Crystal	System	Method	Remark	Result
otherwise H-covered Si(110)	reaction SiH2CH3* + H* → SiH2* + CH4(g) (elimination from an adsorbed fragment; the group's CH3 leaves with the other site's H) at two bonded surface atoms (Ge-SiH2CH3 and Ge-H), 1.25 nm² cell	RPBE//r2SCAN+rVV10	not checked against measurements	reaction energy (to the separated products, at the best site found) 0.94 eV
SiHOC(CH3)(CHC(CH3)(O))(ads) → SiOC(CH3)(CHC(CH3)(O))(ads) + H(ads) on Ru(0001)	-	rev-vdW-DF2	not checked against measurements	surface reaction energy ΔE, each adsorbate in its own cell -0.18 eV
a-Al2O3 with a surface OH coverage of 7.2 per nm²	reaction C4H11O3Si* + H* → C4H10 + H2O3Si* at a full inhibitor layer of butyltrihydroxysilane (bound by Si(nBu)(OH)3 + OH* → SiC4H11O3* + H2O; 3.6 per nm²), surface cell area 1.11 nm²	ωB97M-V//r2SCAN+rVV10	r2SCAN+rVV10 missed its lab check on layers' densities and losses; one patch of a glass that a learned potential made; the slab has a lower form	heat of reaction at the DFT energy level (ΔE), to adsorbed products -0.44 eV; E_rxn, separated final state 0.00 eV; by-product desorption energy 0.44 eV
bare Si(100), with buckled dimers (p(2×2))	etch step (*Si)2(*SiF)SiF → (*Si)2SiF2 + *Si (F moving from its neighbour; once the site has reacted with 1 F2), 1.18 nm² cell	RPBE//r2SCAN+rVV10	not checked against measurements	reaction energy 1.54 eV
*Al(CH3CH(CH2)CH3)3F → *Al(CH3CH(CH2)CH3)2F + *CH3CH(CH2)CH3 on RuAl(100) (Al-terminated)	-	rev-vdW-DF2	this method puts whole depositions too far uphill	surface reaction energy ΔE, each adsorbate in its own cell -0.32 eV
the reaction CH2CO* → CH2* + CO* on Si-terminated CoSi2(111)	-	r2SCAN+rVV10//rev-vdW-DF2	not checked against measurements	surface reaction energy ΔE, each adsorbate in its own cell -0.18 eV
otherwise H-terminated 4H-SiC(000-1) with bilayer steps	reaction Br* + H* → HBr(g) (recombinative desorption) at two neighbouring atoms of a step's edge (Si-Br and Si-H), 2.62 nm² supercell	ωB97M-V//r2SCAN+rVV10	not checked against measurements	surface reaction energy excluding product desorption 4.38 eV
the reaction HCl* → Cl* + H* on Rh(111) precovered with 4.0 Cl per nm²	1.01 nm² cell	r2SCAN+rVV10//rev-vdW-DF2	not checked against measurements; an adsorbed state may be short-lived; the slab's lower magnetic state isn't used	surface reaction energy ΔE, each adsorbate in its own cell -1.13 eV